Calculated properties

Compound & Symmetry & Method & Mixing energy relative to HgAsP and HgSbP in the P3m1 structure [meV per atom] \\
\hline
Hg₃Sb₂AsP₃ & P31m, #157 & vdW-DF2 & 1.687 \\